DFT results

## o-ZrRuP, r2SCAN-relaxed structure, b < a < c
r²SCAN results
Fermi velocity averaged over the Fermi surface: 3.07 ×10⁵ m/s

## LaCuAl3 (I4mm), r2SCAN structure
GGA-PBEsol results
Fermi velocity averaged over the Fermi surface: 7.22 ×10⁵ m/s

## orthorhombic LiCaGe<sub>2</sub> (Pnma, #62), r2SCAN-relaxed structure, b < a < c
LAK results
Fermi velocity averaged over the Fermi surface: 4.65 ×10⁵ m/s

## Rh5Ga2As (Pbam), r2SCAN structure, axes c < a < b
GGA-PBEsol results
Fermi velocity averaged over the Fermi surface: 2.41 ×10⁵ m/s

## hexagonal Li<sub>2</sub>ZnSi (P6<sub>3</sub>/mmc, #194), r²SCAN geometry
HSE06 results
Fermi velocity averaged over the Fermi surface: 7.80 ×10⁵ m/s